Simulation summary

Zn$_{3}$PdGa$_{2}$Al$_{3}$ [No. 189] was studied in HSE (remark: without LO-TO splitting), where its ω$_{max}$(Γ) equals 271 cm-1.